TiCu3Ag5 [Imm2] was studied in HSE06 (remark: doubtful: it includes the strain energy of another functional's geometry), where its energy of mixing from TiCu8 and TiAg8 in the I4/mmm structure equals 55.52 meV/atom.

TiCu2Ag6 [No. 71] was studied in HSE06 (remark: doubtful: it includes the strain energy of another functional's geometry), where its energy of mixing from TiCu8 and TiAg8 in the I4/mmm structure equals 35.55 meV/atom.